compound  case  theory  remark  result
H-terminated diamond(110)  neutral Sn atom on C's site, 1.07 nm² cell  r2SCAN+rVV10  includes a rearrangement of the surface  average length of the bonds to the host lattice formed by tin in the topmost atomic plane 2.08 Å
clean Ge(111)-(2×2) adatom reconstruction  neutral Sn atom on Ge's site, 1.66 nm² cell  r2SCAN+rVV10  -  mean length of the Sn atom's bonds to the host (in an adatom's place) 2.81 Å; mean length of the Sn atom's bonds to the host (in the top atomic layer (a site that bears an adatom)) 2.69 Å; mean bond length of Sn to its host neighbors at a threefold site in the outermost layer 2.67 Å; bond length averaged over all bonds from a second-atomic-layer Sn atom to the host lattice 2.65 Å; avg. Sn-host bond length (Sn in atomic layer 3) 2.62 Å; d_avg of the Sn–host bonds with Sn in atomic layer 6 2.59 Å